Computed values

a-InGaZnO (In:Ga:Zn = 2:1:3), In atom (bonded to 6 O; 2.60 Å from the defect) at interstitial H (charge -1; as a hydroxyl; nearest metals Zn at 2.4 Å, Ga at 2.4 Å, In at 2.6 Å, In at 2.8 Å and Zn at 3.0 Å) / HSE06 on r²SCAN geometries (remark: such values missed their lab check, which had only other elements; a learned potential made the glass; metals trap two of the electrons, and in HSE06 such forms are almost never as stable as charge +1) / ¹¹⁵In quadrupolar coupling constant C_Q -176 MHz
amorphous indium-gallium oxide (2:1 In:Ga), In atom (bonded to 6 O at 2.10 to 2.30 Å), defect-free, melt-quenched sample 8 / HSE06 on r²SCAN geometries (remark: such values missed their lab check, which had only other elements; a learned potential made the glass) / ¹¹⁵In quadrupolar coupling constant C_Q 243 MHz
a-InGaZnO (In:Ga:Zn = 10:1:1), In atom (bonded to 4 O; to 5 O without the defect; 2.51 Å from the defect) at an O vacancy holding two H (charge +2; as one H on metal and a hydroxyl; the missing O was bonded to 3 In and 1 Ga; nearest metals Ga at 1.8 Å, In at 2.2 Å, In at 2.5 Å, In at 2.8 Å and In at 3.6 Å) / LAK on r²SCAN geometries (remark: such values missed their lab check, which had only other elements; a learned potential made the glass; includes a lasting rearrangement of the glass) / ¹¹⁵In quadrupolar coupling constant C_Q 248 MHz
amorphous indium-zinc oxide (1:1 In:Zn), In atom (bonded to 5 O; 2.95 Å from the defect) at interstitial H (charge +1; as a hydroxyl; nearest metals Zn at 2.3 Å, Zn at 2.3 Å, Zn at 2.6 Å, Zn at 2.9 Å and In at 3.0 Å) / HSE06 on r²SCAN geometries (remark: such values missed their lab check, which had only other elements; a learned potential made the glass; the sign means little, as η is near 1) / ¹¹⁵In quadrupolar coupling constant C_Q 193 MHz
amorphous indium-zinc oxide (5:1 In:Zn), In atom (bonded to 5 O and 1 H; to 5 O without the defect; 2.40 Å from the defect) at an O vacancy holding one H (charge +1; as H on metal; the missing O was bonded to 4 In; nearest metals In at 2.1 Å, In at 2.2 Å, In at 2.2 Å, In at 2.4 Å and In at 3.8 Å) / LAK on r²SCAN geometries (remark: such values missed their lab check, which had only other elements; a learned potential made the glass; includes a lasting rearrangement of the glass) / ¹¹⁵In quadrupolar coupling constant C_Q 365 MHz
amorphous indium-zinc oxide (2:1 In:Zn), In atom (bonded to 6 O; 3.48 Å from the defect) at an O vacancy (charge 0; the missing O was bonded to 1 In and 2 Zn; nearest metals Zn at 1.7 Å, In at 1.8 Å, Zn at 2.4 Å, In at 3.5 Å and In at 3.5 Å) / DFT-r2SCAN (remark: such values missed their lab check, which had only other elements; a learned potential made the glass; includes a lasting rearrangement of the glass) / ¹¹⁵In quadrupolar coupling constant C_Q -163 MHz / quadrupole asymmetry parameter η 0.38
a-InGaZnO (In:Ga:Zn = 2:1:2), In atom (bonded to 4 O and 1 H; to 5 O without the defect; 1.89 Å from the defect) at an O vacancy holding two H (charge +2; as one H on metal and a hydroxyl; the missing O was bonded to 3 In and 1 Zn; nearest metals Zn at 1.9 Å, In at 2.1 Å, In at 2.2 Å, Ga at 3.7 Å and In at 3.8 Å) / DFT-r2SCAN (remark: such values missed their lab check, which had only other elements; a learned potential made the glass) / ¹¹⁵In quadrupolar coupling constant C_Q -111 MHz / quadrupole asymmetry parameter η 0.52
a-InGaZnO (In:Ga:Zn = 1:2:1), In atom (with a share of the trapped electrons; neighbours O at 2.12 and 2.40 Å; nearest metal Zn at 3.06 Å; 2.96 Å from the defect) at interstitial H (charge -1; as a hydroxyl; nearest metals Ga at 2.4 Å, Zn at 2.6 Å, In at 3.0 Å, Ga at 3.1 Å and Ga at 3.5 Å) / HSE06 on r²SCAN geometries (remark: such values missed their lab check, which had only other elements; a learned potential made the glass; it may ionize in a larger cell; metals trap two of the electrons, and in HSE06 such forms are almost never as stable as charge +1) / ¹¹⁵In quadrupolar coupling constant C_Q -416 MHz / quadrupole asymmetry parameter η 0.54
amorphous indium-gallium oxide (3:1 In:Ga), In atom (bonded to 5 O; 3.79 Å from the defect) at an O vacancy (charge 0; the missing O was bonded to 3 In; nearest metals In at 1.6 Å, In at 1.8 Å, In at 2.3 Å, Ga at 3.6 Å and In at 3.8 Å) / HSE06 on r²SCAN geometries (remark: such values missed their lab check, which had only other elements; a learned potential made the glass) / ¹¹⁵In quadrupolar coupling constant C_Q -318 MHz
a-InGaZnO (In:Ga:Zn = 3:2:1), In atom (bonded to 6 O at 2.13 to 2.42 Å), defect-free, melt-quenched sample 6 / HSE06 on r²SCAN geometries (remark: such values missed their lab check, which had only other elements; a learned potential made the glass) / ¹¹⁵In quadrupolar coupling constant C_Q -113 MHz
low-density non-crystalline InGaZnO₄ (mass density 4.75 g/cm³), In atom (bonded to 5 O; 3.85 Å from the defect) at an O vacancy with one H 4.1 Å away (charge +1; as H on metal; the missing O was bonded to 2 Ga and 1 Zn; the metals nearest to the vacant site are Zn at 2.0 Å, Ga at 2.5 Å, Ga at 3.3 Å, In at 3.6 Å and In at 3.7 Å) / HSE06 on r²SCAN geometries (remark: such values missed their lab check, which had only other elements; a learned potential made the glass; includes a lasting rearrangement of the glass) / ¹¹⁵In quadrupolar coupling constant C_Q 224 MHz
a-In₂O₃, In atom (bonded to 6 O at 2.08 to 2.33 Å), defect-free, melt-quenched sample 6 / DFT-r2SCAN (remark: such values missed their lab check, which had only other elements; a learned potential made the glass) / ¹¹⁵In quadrupolar coupling constant C_Q -198 MHz / quadrupole asymmetry parameter η 0.85